First-principles data

TlI-type AgCl in Cmcm was studied in r2SCAN shifted to the HSE06 gap, where its calculated absorption onset relative to the band gap equals 1.91 eV, its photon energy at which the direct absorption coefficient reaches 10 μm⁻¹ equals 4.23 eV, its direct-transition absorption coefficient α(589 nm) equals 0.00 per μm and its maximum theoretical PV efficiency for a 0.5-micrometer-thick absorber (direct absorption only) equals 0.2 %.
Within r2SCAN+rVV10 shifted to the HSE06 gap, As3S6Sc in P21/m is found to have a calculated absorption onset relative to the band gap of 0.60 eV, a photon energy at which the direct absorption coefficient reaches 10 μm⁻¹ of 2.40 eV, a direct-transition absorption coefficient α(589 nm) of 5.2 per μm and a maximum theoretical PV efficiency for a 0.5-micrometer-thick absorber (direct absorption only) of 20.0 %.
AuBaGdTe3 in Cmcm was studied in r2SCAN+rVV10 shifted to the HSE06 gap, where its calculated absorption onset relative to the band gap equals 0.45 eV, its photon energy at which the direct absorption coefficient reaches 10 μm⁻¹ equals 2.48 eV, its direct-transition absorption coefficient α(589 nm) equals 4.0 per μm and its maximum theoretical PV efficiency for a 0.5-micrometer-thick absorber (direct absorption only) equals 20.0 %.
Within r2SCAN+rVV10 shifted to the HSE06 gap, Au4FrP2Rb in I-4m2 is found to have a calculated absorption onset relative to the band gap of 0.00 eV, a photon energy at which the direct absorption coefficient reaches 10 μm⁻¹ of 1.91 eV, a direct-transition absorption coefficient α(589 nm) of 20 per μm and a maximum theoretical PV efficiency for a 0.5-micrometer-thick absorber (direct absorption only) of 30.5 %.
Ca4SbNSe in Cmcm was studied in r2SCAN+rVV10 shifted to the HSE06 gap, where its calculated absorption onset relative to the band gap equals 0.40 eV, its photon energy at which the direct absorption coefficient reaches 10 μm⁻¹ equals 2.89 eV, its direct-transition absorption coefficient α(589 nm) equals 1.8 per μm and its maximum theoretical PV efficiency for a 0.5-micrometer-thick absorber (direct absorption only) equals 16.9 %.
K2O4PdRb2 in C2/m was studied in r2SCAN shifted to the HSE06 gap, where its calculated absorption onset relative to the band gap equals 0.08 eV, its photon energy at which the direct absorption coefficient reaches 10 μm⁻¹ equals 1.64 eV, its direct-transition absorption coefficient α(589 nm) equals 1.5 per μm and its maximum theoretical PV efficiency for a 0.5-micrometer-thick absorber (direct absorption only) equals 28.6 %.
Ca8As5Br in I-4 was studied in r2SCAN+rVV10 shifted to the HSE06 gap, where its calculated absorption onset relative to the band gap equals 0.19 eV, its photon energy at which the direct absorption coefficient reaches 10 μm⁻¹ equals 2.53 eV, its direct-transition absorption coefficient α(589 nm) equals 0.00 per μm and its maximum theoretical PV efficiency for a 0.5-micrometer-thick absorber (direct absorption only) equals 15.2 %.
BaO4Sn3 in P-62c was studied in r2SCAN shifted to the HSE06 gap, where its calculated absorption onset relative to the band gap equals 0.02 eV, its photon energy at which the direct absorption coefficient reaches 10 μm⁻¹ equals 3.48 eV, its direct-transition absorption coefficient α(589 nm) equals 0.00 per μm and its maximum theoretical PV efficiency for a 0.5-micrometer-thick absorber (direct absorption only) equals 10.6 %.